[MS-B86bl] Os2As2TeSe [P-1]: calculated smallest direct gap = 1.199 eV
[SevenNet-l3i5 (machine-learned potential)] B1 H5 Hg1 [#15] (remark: without LO-TO splitting): highest zone-center phonon frequency = 2154 cm-1
[HSE06 hybrid DFT] EuAgAl3 [I4mm]: bulk modulus = 63 GPa
[DD-r2SCANH] Cl6 In1 Tl1 [#148]: calculated smallest direct gap = 3.089 eV
[HSE06 hybrid DFT] Hf4 N4 Zr1 [#87], (001) in-plane biaxial strain of -0.5% (remark: doubtful: the average over energy may be far from the value at the Fermi level itself, and can even change the other way): density of states within about 0.2 eV of the Fermi level = 0.344 states/eV per atom
[HISS+SOC] Cu9 Ge1 In2 [#123], (110) in-plane biaxial strain of +2%: volume = 14.0 Å³/atom
[r2SCAN meta-GGA] Co3 Pt2 W3 [#25]: net magnetic moment = 0.67 μB/atom
[mTASK] Fe1 Ge2 Mn1 Zr1 [#119]: calculated band gap = 0.00 eV